{"compound": "cubic Co2MnSi(110)/tetragonal PdHg(110) stack", "method": "r2SCAN+rVV10", "work of separation [J m-2]": 2.71, "shortest interatomic distance across the interface [Å]": 2.32, "contact potential difference Φ(film) − Φ(substrate) [eV]": 0.237}
{"compound": "3C-Ag(111)/trigonal BaSb2O6(10-11) stack", "method": "r2SCAN+rVV10", "remark": "this method failed a lab check: work of separation", "work of separation [J m-2]": 0.869}
{"compound": "orthorhombic RuB2(110)/tetragonal PbTiO3(100) Schottky contact", "method": "r2SCAN+rVV10 with HSE06 band edges", "remark": "this method failed a lab check: a barrier's change between two metals on one substrate", "φBn [eV]": 0.531, "φBp [eV]": 2.33}
{"compound": "P-31m Ta2N(0001) on P63/mmc Mg(0001)", "method": "r2SCAN+rVV10", "work of separation [J m-2]": 3.19, "shortest interatomic distance across the interface [Å]": 3.01, "contact potential difference Φ(film) − Φ(substrate) [eV]": 1.01}
{"compound": "cubic Si(110)/rhombohedral B6P(01-12) stack", "method": "r2SCAN+rVV10", "work of separation [J m-2]": 3.36, "shortest interatomic distance across the interface [Å]": 1.99, "interface dipole Δ [eV]": 0.464}
{"compound": "HgGa4Sb4Te", "space_group": "R3m, no. 160", "method": "HSE06", "HSE06 Fermi surface complexity factor for electrons": 0.8, "smallest principal electron effective mass (HSE06) [m₀]": 0.03, "effective mass m* of electrons along the axis of largest mass from the HSE06 hybrid functional [m₀]": 0.04, "smallest HSE06-calculated vertical energy difference between the electron band and the next band near the CB edge [eV]": 0.20, "assured electron complexity factor (HSE06)": 0.8, "assured electron density-of-states effective mass (HSE06) [m₀]": 0.03}
{"compound": "VSbO4", "space_group": "I4_1md, no. 109", "method": "r²SCAN", "energy liberated by reaction with solid Al [eV per Al atom]": 5.27, "weight gain in the first step of aluminum uptake [%]": 3.8}
{"compound": "stannite-type Ag2ZnSnS4(110)/monoclinic TaON(111) stack", "method": "r2SCAN+rVV10 with HSE06 band edges", "valence band offset ΔEv (positive if lower in the substrate) [eV]": 1.01, "conduction band offset ΔEc (positive if lower in the substrate) [eV]": -0.740}
{"compound": "PbHf0.75Ti0.25O3/KNbO3 on PbHf0.75Ti0.25O3(001)", "method": "a dielectric-dependent hybrid with spin–orbit coupling", "valence band offset ΔEv (positive if lower in the second layer) [eV]": 0.694, "calculated energy gap of the first layer [eV]": 3.37, "calculated energy gap of the second layer [eV]": 2.76}
{"compound": "P42/mnm Bi2MgO6(110) on F-43m BAs(110)", "method": "r2SCAN+rVV10", "work of separation [J m-2]": 3.45, "shortest interatomic distance across the interface [Å]": 1.31, "interface dipole Δ [eV]": 2.03}
{"compound": "P6/mmm Li3N(10-10) on F-43m GaAs(111)B, fit 2", "method": "r2SCAN+rVV10 with HSE06 band edges", "valence band offset ΔEv (positive if lower in the substrate) [eV]": -0.760, "conduction band offset ΔEc (positive if lower in the substrate) [eV]": -0.0593}
{"compound": "(1 1 1)-oriented YSc3O6 surface", "space_group": "Ia-3, no. 206", "method": "PBEsol", "surface energy γ [J m-2]": 0.99}
{"compound": "cubic AuZn(110)/hexagonal SrPd5(10-10) stack", "method": "r2SCAN+rVV10", "work of separation [J m-2]": 3.12, "shortest interatomic distance across the interface [Å]": 2.39, "contact potential difference Φ(film) − Φ(substrate) [eV]": -0.413}
{"compound": "loellingite FeAs2(010)/orthorhombic Y3GaO6(110) stack", "method": "r2SCAN+rVV10", "work of separation [J m-2]": 1.01, "shortest interatomic distance across the interface [Å]": 2.03, "interface dipole Δ [eV]": 1.79}
{"compound": "cubic TiPtGe(110)/orthorhombic Sr2SnS4(100) stack", "method": "r2SCAN+rVV10", "work of separation [J m-2]": 1.44, "shortest interatomic distance across the interface [Å]": 2.23, "interface dipole Δ [eV]": 0.874}
{"compound": "Fm-3m Ag(100) on Cmc21 Al4CO4(010), fit 2", "method": "r2SCAN+rVV10 with HSE06 band edges", "remark": "this method failed a lab check: a barrier's change between two metals on one substrate", "φBn [eV]": 1.63, "φBp [eV]": 3.58}